First-principles data

| compound | space group | case | functional | remark | result |
|---|---|---|---|---|---|
| amorphous W80P20 | - | melt-quenched | DFT (PBEsol) | a learned potential made the glass | density (ρ) 16.8 g/cm^3 |
| rutile TiO2 with 1 Y for Ti and 1 interstitial Li in 8 formula units | - | lowest arrangement found, stress-free, space group P1 | r2SCAN+rVV10 | not checked against measurements | computed Eg 2.8 eV |
| GeH3(NH2) → GeH2(NH2) + H (gas phase) | - | - | CCSD(T)//ωB97X-D3(BJ) | not checked against measurements | BDE(0 K) 3.48 eV |
| C | Fd-3m, no. 227 | undissociated screw dislocation, b = 1/2⟨110⟩, line direction ⟨110⟩, lowest-energy core found, periodic dislocation dipole, core separation 10 Å | DFT (r2SCAN) | not checked against measurements | shortest C-C bond length at the dislocation core 1.45 Å; longest C–C bond length in the core 1.79 Å |